{"formula": "a C vacancy near the interface of SiO2 on 4H-SiC(1-100)", "case": "2.0 Å into the 4H-SiC from interface 1, at a site bonded to 4 Si", "xc": "HISS", "remark": "one site in one model; the same calculation in HSE06 missed its lab check", "transition level above valence band of 4H-SiC (0/-2) [eV]": 3.27}